formula & symmetry & theory & volume [Å^3/atom] \\
\hline
Sc2ZnSnN4 & Pm & DFT (PBEsol) & 13.8 \\